First-principles data

Compound, System, Method, Remark, Result
(100)-oriented silicon with 13.5 × 10¹⁴ fluorine atoms/cm² added to its bare p(2×2) asymmetric-dimer surface, "one impact of a neutral 5 eV H atom, along the normal, aimed 0.1 Å from the highest Si atom, closest distance of the line 1.30 Å to F 0.8 Å above the top and 1.50 Å to F 0.6 Å above the top, with the slab at 0 K, depths taken from the host's highest atom, positive beneath, negative above", r²SCAN molecular dynamics, "one trajectory, not a mean", gain in potential energy (at 64.5 fs) 0.28 eV
"reconstructed clean m-HfO₂(001) surface, subsequently with O exchanged for 2 F (8.5 per nm²)", "recoil ejection of HfF from the surface, E_recoil = 6.349 eV applied to HfF as a whole, directed along the outward surface normal, 1 Hf-O and 5 Hf-F surface bonds, Hf 1.57 Å below the topmost atom, 1.06 nm² cell, 0 K, single trajectory", r²SCAN molecular dynamics, "may be off, as the trajectory didn't conserve energy well", gain in potential energy (at 23.04 fs) 1.02 eV; gain in potential energy (at 47.04 fs) 2.01 eV; gain in potential energy (at 77.04 fs) 2.51 eV; gain in potential energy (at 116.04 fs) 3.17 eV; gain in potential energy (at 167.04 fs) 3.58 eV; gain in potential energy (at 229.57 fs) 4.32 eV